Formula & Symmetry & System & Functional & Remark & Result \\
\hline
Ag24Sb7SiS32 & Cm, No. 8 & - & r2SCANh & - & magnetization M 0.00 μB per atom \\
CrBe15Si16As32 & I-4 & - & r2SCAN meta-GGA & - & K_0 83 GPa \\
Tb10In3Sb3 & P-62m, No. 189 & - & r2SCAN+rVV10 & - & shear modulus μ 44 GPa; Young's modulus E 109 GPa \\
Zr7As4 & C2/m & - & r2SCAN meta-GGA & - & ρ_calc 7.08 g/cm^3; signed distance to the hull of all other phases (positive above) -9 meV/atom; E_coh per atom 5.79 eV/atom; density of states at the Fermi energy 0.61 per eV per atom \\
Sb3O4F (0 0 1) & P2_1/c, No. 14 & - & r2SCAN+rVV10 & - & ionisation energy 4.22 eV \\
Zn(IO3)2 & P2_1, No. 4 & - & HSE06 with spin-orbit coupling where it matters, over all directions & - & effective mass of electrons 2.07 m0 \\
ScAg2In (1 1 0) & Fm-3m, No. 225 & - & RPBE & on (110), with the saddle 0.04 eV below the gas & RPBE activation energy for H2O dissociation from the gas phase 0.00 eV \\
Sc3TaN4 & R-3m & - & r2SCAN meta-GGA & - & ΔE_f -1.96 eV/atom \\
ScNi12B6 & Cmc2_1, No. 36 & - & r2SCAN meta-GGA & - & magnetization M 0.00 μB per atom \\
YSc3O6 & P21/m & Cr on Sc's site & the study of a defect (r2SCAN, against HSE06's band edges) & - & E_form (mid-gap Fermi level, growth conditions favoring the defect) 0.25 eV \\
Sr4Pd5Zn3 & P-6m2, No. 187 & C interstitial & r2SCAN meta-GGA & with one Pd atom pushed out of its site & change in cell volume induced by one extra carbon atom -2.1 Å3 \\
ordered In0.125Ga0.875BF4 & I-42m, No. 121 & - & HSE06 hybrid DFT & - & bandgap calculated with spin–orbit coupling (SOC) 5.48 eV \\
CsPb2I5 & I4/mcm, No. 140 & - & r2SCAN+rVV10 & - & cell volume per atom 40.3 Å^3/atom \\
chalcopyrite BeSiN2 & - & - & r2SCAN meta-GGA & - & magnetization M 0.00 μB per atom \\
ordered Mg0.75Hg0.25O & Pmn2_1, No. 31 & - & HSE06 hybrid DFT & - & theoretical minimum vertical gap between the valence and conduction bands 2.72 eV; bandgap calculated with spin–orbit coupling (SOC) 2.57 eV; ρ_calc 5.37 g/cm^3; signed distance to the hull of all other phases (positive above) 109 meV/atom \\
LaTaO4 & Pbcm, No. 57 & - & r2SCAN meta-GGA & - & ΔE_f -3.50 eV/atom \\